Calculated properties

When ScGa3O3 in #11 is calculated with DFT-r2SCAN, the theoretical band gap Eg is 0.0 eV.
When Mn2TaGa in #123 is calculated with DFT-r2SCAN, the magnetic moment per atom is 1.0 μB per atom.
When Li2GeS3 in #9 is calculated with r2SCANh, the ΔHf is -1.0 eV atom⁻¹.
We ran r2SCAN+U+rVV10 on BiNi3O6 in #62 and found that its D_calc is 7.65 g/cc, its signed distance to the hull of all other phases (positive above) is 77 meV/atom and its density of states at the Fermi level is 0.19 per eV per atom.
We ran r2SCAN+rVV10 on IrO(NO3)2 in #63 (remark: the magnetic order is undecided) and found that its magnetic moment per atom is 0.0 μB per atom.
We ran r2SCAN+rVV10 on Ti3CTe in #140 and found that its magnetic moment per atom is 0.0 μB per atom.
We ran DFT-HSE06 on Be3BO4 in #111 and found that its ΔHf is -2.5 eV atom⁻¹.
When Pd14Ag4Hg16Cd15S10 in #115 is calculated with r2SCAN+rVV10, the volume per atom is 20 Å^3/atom.
When Cu2Mo2S5 in #12 is calculated with r2SCAN+rVV10, the volume per atom is 17 Å^3/atom.
When Sc3Co3SnSi2 in P-62m is calculated with DFT-r2SCAN, the site magnetic moment (max.) is 1.48 μB, the net magnetization is 0.00 T, the abs((N_↑ − N_↓)/(N_↑ + N_↓)) at EF is 0.00 % and the energetic preference for ferromagnetism over the lowest-lying alternative ordering is -11.1 meV per magnetic atom.
When LiTl3Lu2Cd3Zn3Mn2S13 in #156 is calculated with DFT-HSE06, the theoretical band gap Eg is 2.1 eV.
When AuSn2SiAs3 in #1 is calculated with the learned potential PET-MAD, at its own relaxed structure and not DFT's, the MLIP-relaxed volume is 26.46 Å^3/atom, the formation energy ΔEf with structures relaxed and evaluated by a machine-learned interatomic potential is 0.021 eV atom⁻¹ and the energy relative to competing phases from a machine-learning potential at its own optimized geometries is 117 meV/atom.
We ran DFT-r2SCAN on Cu5RuO4 in #11 and found that its ΔHf is -0.6 eV atom⁻¹.
When Ti4MoNi3 in #123 is calculated with DFT-r2SCAN, the volume per atom is 14 Å^3/atom.
We ran DFT-r2SCAN on Ba3NiTe4 in P-6m2 and found that its D_calc is 4.39 g/cc, its signed distance to the hull of all other phases (positive above) is 245 meV/atom and its cohesive energy of the solid is 3.88 eV atom⁻¹.
We ran DFT-r2SCAN on BaInAlSi in #14 and found that its D_calc is 4.69 g/cc, its signed distance to the hull of all other phases (positive above) is 58 meV/atom, its cohesive energy of the solid is 3.59 eV atom⁻¹ and its density of states at the Fermi level is 0.03 per eV per atom.
We ran DFT-r2SCAN on Ti3BO in #63 and found that its volume per atom is 12 Å^3/atom.
We ran PBEsol+DMFT at 600 K, paramagnetic on RuOs2O6 in #136 (double counting: following, bands: pbesol, kelvin: 600) and found that its band gap of the paramagnetic state from DMFT is 0.0 eV, its m*/m_band (DMFT) is 1.10, its DMFT electronic specific heat coefficient per formula unit is 15.9 mJ/(mol K²), its largest long-lived local moment of the paramagnet along a single axis from dynamical mean-field theory is 0.20 μB and its largest unscreened (instantaneous) local moment along one axis within DMFT is 1.37 μB.
When ZnCO3·5H2O in #2 is calculated with r2SCAN+rVV10, the compression modulus is 26 GPa.
We ran DFT-r2SCAN on SrAlO2F in P63/mmc and found that its ΔHf is -3.5 eV atom⁻¹.
We ran r2SCAN+rVV10 on GeNb2O7 in #14 and found that its D_calc is 5.68 g/cc, its signed distance to the hull of all other phases (positive above) is 73 meV/atom and its cohesive energy of the solid is 6.30 eV atom⁻¹.
When CuFeRh2O5 in #187 is calculated with r2SCANh, the theoretical minimum direct band gap is 1.20 eV, the D_calc is 6.69 g/cc and the signed distance to the hull of all other phases (positive above) is 27 meV/atom.
We ran DFT-r2SCAN on TiW8Mn in #166 and found that its site magnetic moment (max.) is 3.12 μB, its net magnetization is 0.00 T, its abs((N_↑ − N_↓)/(N_↑ + N_↓)) at EF is 0.00 % and its energetic preference for ferromagnetism over the lowest-lying alternative ordering is -29 meV per magnetic atom.
When Mg3PN in #167 is calculated with DFT-r2SCAN, the D_calc is 2.72 g/cc, the signed distance to the hull of all other phases (positive above) is -18 meV/atom and the cohesive energy of the solid is 3.55 eV atom⁻¹.
We ran DFT-r2SCAN on ScW2Re2C4 in P-3m1 and found that its ΔHf is -0.2 eV atom⁻¹.
When HfIrSiTe6 in #156 (without spin polarization) is calculated with r2SCAN+rVV10, the ΔHf is -0.4 eV atom⁻¹.
When YZnGaO4 in #12 is calculated with DFT-r2SCAN, the ΔHf is -2.6 eV atom⁻¹.
We ran G₀W₀@HSE06 with spin-orbit coupling on LiIn4GeBi3 in #215 (start: HSE06) and found that its classification margin from one-shot GW is 1.47 eV, its signed inversion gap at the G0W0 level (negative when bands are inverted) is -1.47 eV and its persistent inversion energy in the single-shot GW approximation is -1.47 eV.
When Mn3NiSi in #198 is calculated with DFT-r2SCAN, the compression modulus is 123 GPa.
When Sr3Y2P4 in #71 is calculated with DFT-r2SCAN, the D_calc is 3.48 g/cc, the signed distance to the hull of all other phases (positive above) is 129 meV/atom, the cohesive energy of the solid is 4.42 eV atom⁻¹ and the density of states at the Fermi level is 0.02 per eV per atom.
When Mn3B in #11 is calculated with DFT-r2SCAN, the ΔHf is 0.0 eV atom⁻¹.
We ran DFT-r2SCAN on Sc3N in #182 and found that its site magnetic moment (max.) is 0.26 μB, its net magnetization is 0.33 T, its abs((N_↑ − N_↓)/(N_↑ + N_↓)) at EF is 66 % and its energetic preference for ferromagnetism over the lowest-lying alternative ordering is 22 meV per magnetic atom.